Relaxed structures from a DFT study of Cu on In's site at the perfect screw dislocation in InP (F-43m)

They can include metastable forms and reference structures, such as a clean host or a free molecule. Learned potentials proposed many of the starting structures, and made any amorphous part.

The defect in the dipole's cell (CuIn287P288, charge -2), relaxed in r2SCAN:
576
Lattice="22.1075 -20.4519 2.0873 21.4886 20.4519 -2.0897 0 0 16.707" pbc="T T T"
In 31.327 10.632 -1.028
P 14.403 9.722 -0.798
P 28.905 9.828 -0.813
In 14.397 7.17 -0.713
P 19.256 6.376 -0.555
P 26.501 6.431 -0.641
P 21.653 9.806 -0.574
In 16.809 10.596 -0.633
In 24.065 10.674 -0.626
P 16.81 13.149 -0.582
In 26.464 14.103 -0.64
In 21.666 7.247 -0.544
P 24.053 13.235 -0.536
In 19.21 14.028 -0.493
P 19.191 16.581 -0.314
In 21.583 17.468 -0.306
P 39.974 -0.471 0.048
In 42.353 0.421 0.037
P 21.488 20.015 -0.008
In 6.015 0.499 0.11
In 34.961 0.335 0.282
In 14.698 -3.075 0.403
P 5.917 3.039 0.414
In 29.145 -2.8 0.459
In 37.414 3.762 0.473
P 12.346 -4.048 0.735
P 32.591 -0.504 0.714
P 35.018 2.9 0.658
In 8.325 3.854 0.673
P 31.662 -7.202 0.845
In 12.286 -6.568 0.817
P 8.331 6.42 0.774
In 32.56 7.195 0.899
P 10.756 9.779 1.009
P 32.553 9.768 1.022
In 30.177 3.821 1.112
In 10.749 7.219 1.121
P 9.839 -7.255 1.183
P 30.14 6.396 1.186
In 34.082 -6.395 1.259
P 34.071 -3.849 1.35
In 13.186 10.57 1.265
In 27.702 10.688 1.304
P 13.23 2.891 1.369
P 15.619 6.336 1.413
P 27.698 13.256 1.411
P 11.145 -0.613 1.516
In 18.029 7.204 1.519
In 25.292 7.276 1.454
P 18.022 9.76 1.471
P 25.283 9.838 1.45
In 20.43 10.634 1.519
In 15.595 13.987 1.507
In 7.338 -2.879 1.567
P 27.749 3.036 1.561
In 15.629 3.779 1.569
P 22.878 6.409 1.551
P 20.419 13.19 1.593
In 22.824 14.065 1.574
P 4.942 -3.787 1.65
In 36.462 -3.041 1.718
P 20.494 2.97 1.714
In 22.9 3.85 1.689
In 27.737 0.473 1.839
P 22.79 16.619 1.765
P 25.356 -0.404 2.015
In 13.456 0.383 1.992
In 20.593 0.424 2.03
P 18.198 -0.464 2.094
In 2.376 0.457 2.092
P 36.431 -0.505 2.181
P 7.231 -0.356 2.176
In 38.796 0.395 2.181
P 20.804 -17.481 2.415
In 23.202 -16.596 2.417
P 23.104 -3.827 2.37
In 18.282 -3.014 2.37
In 25.509 -2.936 2.413
P 20.735 -7.26 2.548
P 15.883 -3.895 2.517
P 38.672 2.941 2.525
In 4.717 3.882 2.521
P 23.185 -14.04 2.563
In 18.331 -13.254 2.611
In 25.592 -13.166 2.639
In 20.741 -9.818 2.608
In 23.144 -6.38 2.551
P 30.5 -3.748 2.647
P 15.926 -14.122 2.721
P 18.334 -10.693 2.666
P 25.597 -10.607 2.661
P 28.024 -7.166 2.701
In 15.893 -6.452 2.66
In 11.034 -3.021 2.694
In 28.007 -9.722 2.8
P 9.551 3.124 2.833
In 33.803 3.753 2.81
In 13.484 -9.87 2.882
P 13.489 -7.31 2.919
In 30.454 -6.305 2.885
P 33.779 6.329 2.953
In 31.405 0.401 3.056
In 9.479 0.589 3.088
In 31.335 10.652 3.143
P 31.381 2.962 3.194
P 35.308 -7.341 3.339
In 8.627 -6.336 3.315
P 11.985 6.347 3.264
In 28.933 7.241 3.304
In 11.987 3.778 3.383
P 14.392 9.745 3.401
P 28.918 9.814 3.358
P 8.661 -3.759 3.519
In 32.904 -3.026 3.469
P 26.506 6.435 3.533
In 14.4 7.189 3.476
In 26.458 14.093 3.531
In 26.531 3.876 3.635
P 19.243 6.361 3.626
In 21.654 7.238 3.633
P 21.646 9.798 3.606
In 16.805 10.599 3.553
In 24.057 10.667 3.553
P 16.8 13.152 3.611
P 24.048 13.226 3.642
P 16.85 2.923 3.708
In 19.202 14.031 3.695
P 37.71 -3.917 3.771
In 3.701 -2.949 3.788
P 24.121 3.009 3.787
In 19.262 3.802 3.776
In 40.093 -3.021 3.885
P 29.07 -0.399 3.915
P 19.176 16.584 3.885
In 21.57 17.472 3.888
P 21.808 -0.438 4.127
In 16.892 0.385 4.119
In 24.192 0.461 4.086
P 14.452 -0.487 4.239
P 40.055 -0.474 4.207
P 3.529 -0.413 4.175
In 42.425 0.423 4.212
P 21.48 20.018 4.215
In 35.326 0.363 4.332
In 5.901 0.458 4.253
In 21.897 -2.983 4.437
P 24.426 -17.447 4.485
In 19.581 -16.636 4.533
P 19.497 -3.871 4.467
P 26.754 -3.78 4.546
In 19.523 -6.426 4.633
In 14.632 -3.034 4.579
In 29.174 -2.907 4.604
P 5.943 3.022 4.595
P 19.563 -14.078 4.684
P 26.805 -14.015 4.733
In 21.968 -13.203 4.66
P 21.963 -10.644 4.699
In 24.374 -9.769 4.736
P 17.118 -7.303 4.733
P 24.369 -7.212 4.659
P 33.03 -0.674 4.744
In 37.431 3.774 4.662
In 14.705 -13.292 4.843
In 17.118 -9.861 4.769
In 26.784 -6.335 4.753
P 35.035 2.89 4.849
In 29.213 -13.16 4.917
P 14.714 -10.732 4.929
P 29.215 -10.607 4.907
P 12.192 -3.781 4.883
In 8.325 3.969 4.895
P 31.649 -7.248 5.028
In 12.23 -6.378 4.985
P 8.317 6.501 4.967
In 31.639 -9.799 5.144
In 32.551 7.196 5.078
P 10.755 9.792 5.195
P 32.547 9.768 5.192
In 10.757 7.235 5.299
P 9.834 -7.227 5.361
In 34.098 -6.566 5.426
In 30.163 3.756 5.377
P 30.145 6.346 5.354
P 34.155 -4.058 5.497
In 13.178 10.591 5.478
In 27.694 10.679 5.465
P 13.21 2.831 5.583
P 15.608 6.319 5.598
In 25.288 7.266 5.629
P 25.279 9.827 5.624
P 27.682 13.24 5.585
In 7.358 -2.922 5.721
P 27.733 3.011 5.723
P 22.875 6.406 5.724
In 18.021 7.196 5.7
P 18.018 9.756 5.654
In 20.427 10.633 5.699
In 15.582 13.989 5.702
P 4.946 -3.802 5.825
In 15.613 3.754 5.762
P 20.419 13.191 5.776
In 22.826 14.069 5.753
In 36.496 -3.09 5.871
P 20.498 2.967 5.884
In 22.904 3.85 5.86
P 22.795 16.625 5.947
In 27.857 0.466 6.005
In 9.45 0.555 6.044
P 18.192 -0.479 6.187
P 25.432 -0.396 6.172
In 20.578 0.418 6.166
P 36.58 -0.557 6.312
P 7.111 -0.414 6.309
In 38.902 0.39 6.341
In 2.377 0.457 6.321
In 13.351 0.347 6.426
In 18.267 -3.024 6.528
P 20.817 -17.481 6.591
In 23.211 -16.599 6.591
P 15.87 -3.91 6.648
P 23.12 -3.822 6.551
In 25.528 -2.931 6.593
P 23.19 -14.043 6.74
P 20.738 -7.255 6.732
In 23.148 -6.377 6.732
P 38.689 2.926 6.697
In 4.716 3.883 6.675
In 18.337 -13.247 6.79
In 25.595 -13.168 6.818
P 25.589 -10.613 6.838
In 20.744 -9.813 6.789
In 15.889 -6.466 6.819
P 30.416 -3.802 6.821
P 15.932 -14.115 6.91
P 18.335 -10.686 6.852
P 27.994 -7.2 6.875
In 13.478 -9.873 7.021
In 28.003 -9.754 6.974
P 13.477 -7.311 7.015
P 32.959 -0.633 6.992
P 9.54 2.992 6.966
In 33.743 3.756 7.021
In 30.416 -6.352 7.056
In 11.039 -3.13 7.125
P 33.77 6.335 7.129
In 31.324 10.632 7.322
P 11.97 6.349 7.44
In 8.607 -6.36 7.503
In 32.846 -3.149 7.457
P 31.331 2.971 7.488
In 11.94 3.783 7.537
In 28.917 7.249 7.453
P 28.905 9.813 7.519
P 35.282 -7.315 7.587
P 11.146 -0.613 7.606
P 14.39 9.742 7.59
P 8.612 -3.799 7.73
P 26.504 6.411 7.7
In 14.391 7.185 7.656
In 16.801 10.602 7.736
In 24.067 10.671 7.727
In 26.467 14.1 7.707
In 26.531 3.848 7.833
P 19.257 6.374 7.802
In 21.667 7.244 7.812
P 21.656 9.802 7.782
P 16.79 13.157 7.8
P 24.056 13.231 7.817
P 16.887 2.932 7.887
In 19.194 14.031 7.874
P 37.671 -3.916 7.983
In 3.708 -2.937 7.963
P 24.114 2.999 7.958
In 19.287 3.821 7.95
In 40.057 -3.022 8.081
P 19.156 16.583 8.07
In 21.554 17.465 8.065
P 28.894 -0.434 8.182
In 24.177 0.448 8.223
P 21.773 -0.434 8.288
In 35.129 0.312 8.255
In 17.101 0.404 8.291
P 14.767 -0.533 8.389
P 3.611 -0.399 8.373
In 42.364 0.415 8.423
P 21.454 20.009 8.395
P 39.988 -0.481 8.451
In 6.011 0.5 8.475
In 31.229 0.555 8.481
P 19.479 -3.863 8.638
In 21.884 -2.98 8.606
P 24.423 -17.444 8.669
In 19.592 -16.635 8.709
P 26.741 -3.8 8.728
In 21.97 -13.207 8.835
P 24.362 -7.223 8.839
In 19.511 -6.42 8.811
In 14.697 -3.075 8.757
In 29.159 -2.928 8.83
P 5.918 3.041 8.774
In 37.4 3.738 8.818
P 19.566 -14.081 8.859
P 26.809 -14.013 8.914
P 21.963 -10.651 8.877
In 17.106 -9.853 8.949
In 24.372 -9.777 8.916
P 17.101 -7.29 8.912
In 26.774 -6.348 8.935
In 14.693 -13.268 9.022
P 35.001 2.827 8.994
In 8.326 3.86 9.031
In 29.211 -13.137 9.129
P 14.69 -10.698 9.106
P 29.216 -10.586 9.1
P 12.346 -4.048 9.087
P 8.333 6.427 9.133
P 31.63 -7.215 9.21
In 12.285 -6.569 9.17
In 31.643 -9.773 9.329
In 32.561 7.217 9.265
P 10.75 9.798 9.375
P 32.554 9.786 9.376
P 9.838 -7.257 9.533
P 30.118 6.487 9.546
In 10.75 7.234 9.482
In 34.029 -6.375 9.612
In 30.136 3.947 9.573
In 13.161 10.647 9.635
In 27.704 10.683 9.643
P 33.991 -3.806 9.696
P 13.231 2.892 9.723
P 15.622 6.337 9.768
In 25.299 7.265 9.802
P 18.026 9.761 9.829
P 25.288 9.828 9.797
P 27.702 13.251 9.756
In 7.34 -2.879 9.92
P 11.148 -0.613 9.869
P 27.745 3.012 9.914
In 15.631 3.78 9.924
P 22.885 6.4 9.9
In 18.033 7.204 9.875
In 20.434 10.633 9.873
P 20.422 13.188 9.947
In 15.554 14.037 9.87
In 22.826 14.061 9.926
P 4.945 -3.791 10.003
In 36.412 -3.022 10.046
In 22.908 3.841 10.042
P 20.501 2.965 10.065
P 22.79 16.614 10.117
In 27.699 0.444 10.249
In 13.458 0.384 10.346
P 18.204 -0.467 10.445
P 25.318 -0.418 10.36
In 20.602 0.419 10.383
P 36.213 -0.495 10.455
P 7.236 -0.357 10.533
In 38.637 0.369 10.514
In 2.349 0.453 10.47
P 23.1 -3.835 10.721
In 18.285 -3.016 10.724
P 20.807 -17.485 10.775
In 23.205 -16.598 10.775
In 25.508 -2.947 10.772
P 23.184 -14.042 10.92
P 20.73 -7.266 10.903
In 23.139 -6.386 10.909
P 15.885 -3.893 10.87
P 38.639 2.919 10.875
In 4.713 3.883 10.879
In 18.325 -13.265 10.964
In 25.59 -13.169 10.996
P 18.329 -10.702 11.02
P 25.591 -10.611 11.018
In 20.737 -9.825 10.964
In 15.895 -6.45 11.014
P 30.449 -3.749 11.012
In 11.037 -3.021 11.048
P 15.918 -14.142 11.07
P 28.001 -7.174 11.061
In 13.488 -9.862 11.24
In 27.999 -9.726 11.159
In 30.419 -6.299 11.248
P 9.553 3.127 11.188
In 33.772 3.756 11.186
P 13.491 -7.304 11.273
P 33.785 6.336 11.301
In 9.484 0.591 11.44
In 31.329 0.552 11.351
In 31.338 10.662 11.503
P 31.337 3.106 11.628
P 11.988 6.353 11.617
P 35.246 -7.242 11.733
In 8.63 -6.338 11.667
In 11.989 3.782 11.736
In 28.913 7.291 11.681
P 14.391 9.764 11.738
P 28.912 9.853 11.716
In 32.825 -2.901 11.816
In 14.399 7.204 11.821
P 8.665 -3.761 11.87
P 26.505 6.43 11.886
In 16.802 10.618 11.9
In 24.066 10.661 11.902
P 16.792 13.173 11.949
In 26.466 14.086 11.88
In 26.536 3.866 12.001
P 19.251 6.356 11.976
In 21.662 7.232 11.985
P 21.655 9.792 11.955
P 24.056 13.22 11.989
In 19.197 14.04 12.038
In 3.7 -2.955 12.14
P 16.856 2.919 12.057
P 24.123 3.004 12.142
In 19.269 3.798 12.128
P 37.605 -3.864 12.156
P 19.161 16.594 12.218
In 21.559 17.471 12.229
In 40.01 -3.007 12.253
P 29.021 -0.318 12.315
P 3.532 -0.419 12.531
P 21.811 -0.44 12.484
In 16.899 0.382 12.471
In 24.198 0.456 12.456
P 21.452 20.018 12.538
P 14.457 -0.486 12.591
P 39.878 -0.464 12.59
In 42.291 0.408 12.581
In 5.902 0.458 12.606
In 35.007 0.285 12.7
P 24.42 -17.45 12.847
P 19.499 -3.873 12.821
In 21.9 -2.985 12.792
In 19.554 -16.655 12.881
P 26.752 -3.764 12.905
In 14.635 -3.032 12.932
P 5.943 3.021 12.949
P 19.551 -14.093 13.037
In 21.957 -13.211 13.014
P 24.369 -7.211 13.017
In 19.524 -6.427 12.989
In 29.158 -2.818 12.965
P 32.717 -0.685 13.009
In 37.387 3.747 13.011
P 26.806 -14.013 13.09
P 21.96 -10.651 13.055
In 17.12 -9.861 13.124
In 24.37 -9.769 13.093
P 17.119 -7.303 13.087
In 26.781 -6.317 13.116
In 14.708 -13.291 13.196
P 12.194 -3.776 13.238
P 35.004 2.853 13.193
In 8.325 3.972 13.249
In 29.213 -13.148 13.274
P 14.717 -10.731 13.282
P 29.218 -10.593 13.265
In 12.233 -6.373 13.34
P 8.319 6.504 13.319
P 31.637 -7.201 13.39
In 32.557 7.202 13.441
In 31.637 -9.757 13.505
P 10.759 9.803 13.542
P 32.553 9.776 13.547
In 10.758 7.245 13.65
P 9.836 -7.218 13.716
P 30.13 6.429 13.729
In 34.047 -6.385 13.834
In 30.146 3.859 13.8
In 13.18 10.612 13.812
In 27.692 10.688 13.835
P 13.213 2.829 13.933
P 15.613 6.315 13.934
P 27.682 13.247 13.945
P 33.981 -3.851 13.994
In 18.025 7.196 14.045
In 25.292 7.267 13.985
P 18.023 9.757 13.992
P 25.28 9.829 13.979
In 20.433 10.633 14.043
In 15.584 14.016 14.044
In 7.364 -2.925 14.07
P 27.727 3.037 14.099
In 15.617 3.751 14.108
P 22.879 6.405 14.079
P 20.426 13.192 14.112
In 22.833 14.067 14.096
P 4.954 -3.808 14.171
P 20.5 2.966 14.239
In 22.907 3.847 14.216
In 36.372 -3.02 14.282
P 22.804 16.624 14.279
In 27.874 0.49 14.447
In 9.457 0.555 14.393
P 18.196 -0.479 14.543
P 25.435 -0.382 14.549
In 20.583 0.418 14.524
P 7.119 -0.416 14.656
In 38.654 0.365 14.749
In 2.356 0.456 14.658
P 36.258 -0.496 14.796
In 13.353 0.346 14.778
P 20.785 -17.491 14.945
In 23.187 -16.609 14.945
P 23.119 -3.821 14.908
In 18.27 -3.023 14.882
P 15.873 -3.908 15.002
In 25.525 -2.915 14.952
In 4.71 3.882 15.025
P 23.183 -14.049 15.093
In 18.324 -13.26 15.145
In 20.74 -9.818 15.145
P 20.738 -7.258 15.088
In 23.148 -6.375 15.089
P 38.65 2.921 15.055
In 25.59 -13.164 15.172
P 18.333 -10.695 15.206
P 25.595 -10.606 15.192
P 28.015 -7.168 15.233
In 15.892 -6.464 15.172
P 30.404 -3.709 15.181
P 15.921 -14.134 15.262
In 28.008 -9.727 15.329
P 9.542 2.99 15.316
In 13.483 -9.868 15.375
P 13.48 -7.306 15.369
In 30.432 -6.268 15.421
In 33.709 3.72 15.351
In 11.04 -3.129 15.48
P 33.775 6.316 15.479
P 31.346 2.847 15.753
P 11.973 6.344 15.786
In 28.92 7.266 15.846
P 35.291 -7.295 15.909
In 8.608 -6.358 15.861
In 11.941 3.78 15.886
In 32.7 -2.772 16.034
P 11.147 -0.612 15.96
P 8.612 -3.797 16.085
P 16.886 2.934 16.239
In 26.521 3.869 16.189
P 37.672 -3.889 16.317
In 3.717 -2.94 16.305
P 24.11 3.005 16.322
In 19.285 3.823 16.302
In 40.06 -3.014 16.423
Cu 31.05 0.75 16.432
P 29.076 -0.3 16.57
In 17.1 0.405 16.643
In 24.18 0.452 16.591
P 14.767 -0.533 16.743
P 3.616 -0.399 16.699
P 21.775 -0.43 16.652
P 24.415 -17.446 17.018
P 19.479 -3.861 16.993
In 21.884 -2.976 16.961
In 19.559 -16.651 17.062
P 26.754 -3.773 17.087
P 19.557 -14.091 17.214
In 21.961 -13.211 17.187
P 21.966 -10.652 17.23
P 24.375 -7.213 17.193
In 19.511 -6.418 17.164
P 26.808 -14.012 17.264
In 17.106 -9.853 17.301
In 24.375 -9.77 17.269
P 17.102 -7.29 17.265
In 26.789 -6.323 17.288
In 14.688 -13.274 17.374
P 29.222 -10.581 17.449
In 29.21 -13.133 17.48
P 14.692 -10.701 17.458
In 31.649 -9.761 17.675
